TaTi2C3 (P-6m2)
functional: PBE
remark: doubtful: it includes the strain energy of another functional's geometry
formation enthalpy: -0.62 eV per atom

TaZr3Si3Ge (Pm)
functional: rSCAN
remark: doubtful: it includes the strain energy of another functional's geometry
formation enthalpy: -0.80 eV per atom